{"compound": "lutetium scandate", "space_group": "R-3", "method": "HSE06+D3", "cell volume per atom [A^3/atom]": 12.3}
{"compound": "Ni7Mn2Ho3", "space_group": "R-3m", "method": "DFT-r2SCAN", "cell volume per atom [A^3/atom]": 14.6}
{"compound": "CsAuSiP2", "space_group": "Cmme", "method": "DFT-r2SCAN", "cell volume per atom [A^3/atom]": 27.2}
{"compound": "BeGeTeO6", "space_group": "P42nm", "method": "DFT-r2SCAN", "cell volume per atom [A^3/atom]": 9.4}